{"formula": "Sb8Te9", "sg": "R-3m", "xc": "r2SCAN+rVV10", "bulk modulus [GPa]": 33}
{"formula": "Ba3Si2As4", "sg": "C2/c", "xc": "DFT-r2SCAN", "bulk modulus [GPa]": 41}
{"formula": "Sc2SbS", "sg": "R-3m", "xc": "DFT-PBEsol", "bulk modulus [GPa]": 88}
{"formula": "Mg₃Pd₃Au₂", "sg": "Pbam, #55", "xc": "DFT-r2SCAN", "bulk modulus [GPa]": 120}
{"formula": "ordered AgAlTe₀.₅Se₁.₅", "sg": "C2, #5", "xc": "r2SCAN+rVV10", "bulk modulus [GPa]": 57}
{"formula": "Cu9Si", "sg": "Cmmm", "xc": "DFT-r2SCAN", "bulk modulus [GPa]": 164}
{"formula": "Th₂PdZn₁₆", "sg": "R3m, #160", "xc": "DFT-r2SCAN", "bulk modulus [GPa]": 106}
{"formula": "MgNb2B6", "sg": "P6/mmm", "xc": "DFT-r2SCAN", "bulk modulus [GPa]": 226}